low-cristobalite SiO2(101) with 4.9 single silanol groups per square nanometre, reaction Ru(chd)(CO)3 → Ru(chd)(CO)2* + CO (neutral ligand's displacement; chd = 1,3-cyclohexadiene), 1.63 nm² surface cell by transition-state theory on rev-vdW-DF2//r²SCAN+rVV10 (remark: not checked against measurements) => lg(k/s⁻¹), adsorbed state → TS, at 100 °C -6.5, lg(k/s⁻¹), adsorbed state → TS, at 200 °C -2.2, lg(k/s⁻¹), adsorbed state → TS, at 300 °C 0.6, lg(k/s⁻¹), adsorbed state → TS, at 400 °C 2.6
β-Si3N4(0001) slab capped with 6.0 NH2/nm² and 6.0 NH/nm², etch step (*N)2(*NH)Si(OCH3) + HF(g) + H2O(g) → (*N)2(*NH)SiF + CH3OH(g) + H2O(g) (HF replacing OCH3, with H2O as the proton's relay), 1.50 nm² surface cell by transition-state theory on HSE06-D3(BJ)//r²SCAN+rVV10 (remark: r2SCAN+rVV10 missed its lab check on barriers; a lower path may exist) => log₁₀[k(25 °C)/s⁻¹] for reaction from the adsorbed complex -20.0, log₁₀[k(250 °C)/s⁻¹] for reaction from the adsorbed complex -6.4, log₁₀[k(600 °C)/s⁻¹] for reaction from the adsorbed complex 0.8
H-covered GaN(0001), with one Al atom in the nearest like top site that isn't bonded to the site, reaction H* + H* → H2(g) (recombinative desorption) at two neighbouring top atoms (Ga-H and Ga-H), H-covered to 0.75 monolayer, 1.05 nm² periodic surface cell by transition-state theory on r²SCAN+rVV10 (remark: this method missed its lab check on barriers) => common logarithm of the reaction rate constant over the barrier (s⁻¹) at T = 700 °C 1.4, common logarithm of the reaction rate constant over the barrier (s⁻¹) at T = 900 °C 3.7, common logarithm of the reaction rate constant over the barrier (s⁻¹) at T = 1100 °C 5.3
Si(001)-(2×1):H surface with SB steps of the nonrebonded type, bare only at the reaction site, reaction SiCl4(g) → SiCl3* + Cl* (dissociative adsorption) at two neighbouring atoms of a step's edge (bare Si and bare Si), 4.73 nm² surface cell by transition-state theory on r²SCAN+rVV10 (remark: this method missed its lab check on barriers; a spin crossing wasn't calculated) => lg(k/s⁻¹), adsorbed state → TS, at 800 °C 7.9, lg(k/s⁻¹), adsorbed state → TS, at 1000 °C 8.6
clean silicon (001) surface with a 2×1 reconstruction, reaction GeH4(g) → GeH3* + H* (dissociative adsorption; GeH3 goes to the Ge atom and H to the Si atom) at the two atoms of one dimer (bare Si and bare Ge), 2.36 nm² surface cell by transition-state theory on HSE06-D3(BJ)//r²SCAN+rVV10 (remark: r2SCAN+rVV10 missed its lab check on barriers) => lg(k/s⁻¹), adsorbed state → TS, at 800 °C 10.2, lg(k/s⁻¹), adsorbed state → TS, at 1000 °C 10.6
Ge(100)-(2×1):H, one H per surface dimer atom, reaction Ge-H* + SiCl4 → Ge-SiCl3* + HCl (ligand exchange on a hydrogen-ended surface), 1.28 nm² surface cell by transition-state theory on ωB97M-V//r²SCAN+rVV10 (remark: not checked against measurements) => lg(k/s⁻¹), adsorbed state → TS, at 300 °C -4.7, lg(k/s⁻¹), adsorbed state → TS, at 400 °C -2.0
adsorbate-free Si(001)-(2×1) with one P atom immediately below the reaction site, reaction SiH2Cl2(g) → SiHCl2* + H* (dissociative adsorption) at the two atoms of one dimer (bare Si and bare Si), 2.36 nm² surface cell by transition-state theory on HSE06-D3(BJ)//r²SCAN+rVV10 (remark: r2SCAN+rVV10 missed its lab check on barriers; its electronic state is in doubt) => lg(k/s⁻¹), adsorbed state → TS, at 800 °C 11.1, lg(k/s⁻¹), adsorbed state → TS, at 1000 °C 11.2
hydroxylated wurtzite ZnO(0001) with 5.6 bridging OH/nm², reaction O-H* + InMe3 → O-InMe2* + CH4 (first ligand exchange), 1.08 nm² surface cell by transition-state theory on rev-vdW-DF2//r²SCAN+rVV10 (remark: r2SCAN+rVV10 missed its lab check on barriers; the polar slab has an unscreened field) => lg(k/s⁻¹), adsorbed state → TS, at 100 °C 5.0, lg(k/s⁻¹), adsorbed state → TS, at 200 °C 6.7, lg(k/s⁻¹), adsorbed state → TS, at 300 °C 7.7, lg(k/s⁻¹), adsorbed state → TS, at 400 °C 8.5
(110) ZnF2, ligand transfer F* + Si(CH3)4 → CH3* + SiF(CH3)3, which hands CH3 to a top Zn atom (originally bonded to 5 F), 1.65 nm² surface cell by transition-state theory on ωB97M-V//r²SCAN+rVV10 (remark: r2SCAN+rVV10 missed its lab check on barriers) => log10 of the rate coefficient in s⁻¹ for crossing the activation barrier from the adsorbed state, 150 °C -7.6, log10 of the rate coefficient in s⁻¹ for crossing the activation barrier from the adsorbed state, 250 °C -3.7, log10 of the rate coefficient in s⁻¹ for crossing the activation barrier from the adsorbed state, 350 °C -1.0
4H-SiC(000-1) that is otherwise covered with H, reaction SiH2(g) + CH3* → CH2(SiH3)* (insertion in a surface bond) at a surface C atom, adjacent C-H group, surface supercell of 0.98 nm² by transition-state theory on rev-vdW-DF2//r²SCAN+rVV10 (remark: not checked against measurements) => lg(k/s⁻¹), adsorbed state → TS, at 1100 °C 10.0, lg(k/s⁻¹), adsorbed state → TS, at 1350 °C 10.4
clean Al0.5Ga0.5N(10-10), reaction NH3(g) → NH2* + H* (dissociative adsorption; NH2 goes to the Ga atom and H to the N atom) at two bonded surface atoms (bare Ga and bare N), 1.27 nm² cell by transition-state theory on rev-vdW-DF2//r²SCAN+rVV10 (remark: r2SCAN+rVV10 missed its lab check on barriers; one random arrangement of the alloy; the adsorbed state is at another site) => lg(k/s⁻¹), adsorbed state → TS, at 700 °C 7.9, lg(k/s⁻¹), adsorbed state → TS, at 900 °C 8.9, lg(k/s⁻¹), adsorbed state → TS, at 1100 °C 9.6
clean amorphous HfO2 surface, ligand transfer O* + Hacnac → O-H* + acnac* (acnac = 4-iminopent-2-en-2-olate), which hands acnac to a top Hf atom (originally bonded to 5 O), 1.19 nm² surface cell by transition-state theory on RPBE//r²SCAN+rVV10 (remark: not checked against measurements; one patch of a glass that a learned potential made) => log10 of the rate coefficient in s⁻¹ for crossing the activation barrier from the adsorbed state, 150 °C 11.9, log10 of the rate coefficient in s⁻¹ for crossing the activation barrier from the adsorbed state, 250 °C 12.0, log10 of the rate coefficient in s⁻¹ for crossing the activation barrier from the adsorbed state, 350 °C 12.1